Computed values

At the r2SCAN+rVV10 level, AgCd3Pd(PO4)3 [C2/c] shows a rigidity modulus of 32 GPa and a modulus of elasticity of 86 GPa.